Calculated properties

Crystal & System & Theory & Remark & Result \\
\hline
one Ga atom on free-standing monolayer 1H-WSe2 with a vacancy of one W and all its six Se neighbours & where it lands, in a periodic sheet of 74 atoms & r²SCAN+rVV10 & the spin state depends on the k-mesh & highest filled level relative to the vacuum (on the atom's side) -5.30 eV; lowest empty level relative to the vacuum (on the atom's side) -5.21 eV \\
amorphous Al$_2$O$_3$ film surface with an areal OH density of 7.2/nm² & reaction O-H* + MoF6 → O-MoF5* + HF at a full inhibitor layer of ethanol (bound by EtOH + OH* → C2H5O* + H2O; 5.4 per nm²), less one molecule per cell,, 1.11 nm² supercell, gas pressure 10 Pa & transition-state theory on rev-vdW-DF2//r²SCAN+rVV10 & not checked against measurements; one patch of a glass that a learned potential made; the slab has a lower form; with estimated vibrations & log10 of the net rate per site in s⁻¹, ignoring competing reactions (250 °C) -8.0; log10 of the net rate per site in s⁻¹, ignoring competing reactions (400 °C) -6.5; log10 of the net rate per site in s⁻¹, ignoring competing reactions (550 °C) -5.5 \\
the reaction SiClF* → SiCl* + F* on Si-terminated tetragonal MoSi2(112) & - & rev-vdW-DF2 & the saddle has no imaginary mode on a rigid slab; the surface itself rearranges & F-Si distance in the transition state (breaking bond) 1.72 Å; net Bader charge on the adsorbate in the transition state -0.36 e; zero-point correction to the forward barrier -0.02 eV \\
clean tungsten (110) surface & reaction HfCp(NMe2)3 → C11H22HfN3* + H* (by C-H scission; HfCp(NMe2)3 = (cyclopentadienyl)tris(dimethylamido)hafnium) at a full inhibitor layer of 1-hexyne (bound by BuCCH → C6H9* + ½ H2; 5.4 per nm²), 1.48 nm² supercell, gas pressure 10 Pa & transition-state theory on optB88-vdW//r²SCAN+rVV10 & not checked against measurements; from a constrained structure, not a true saddle; the final products' energy is unknown; with estimated vibrations & log10 of the net rate per site in s⁻¹, ignoring competing reactions (150 °C) -61.2; log10 of the net rate per site in s⁻¹, ignoring competing reactions (250 °C) -50.8; log10 of the net rate per site in s⁻¹, ignoring competing reactions (350 °C) -43.8 \\